DFT results

Ag2P2TeS5 [Cm] by PBE => mean nearest-neighbour (NN) separation for sulfur 2.062 Å, mean nearest-neighbour (NN) separation for tellurium 2.466 Å
Pb2LaNbS2O4 [Pmm2, no. 25] by PBEsol => mean nearest-neighbour (NN) separation for sulfur 2.460 Å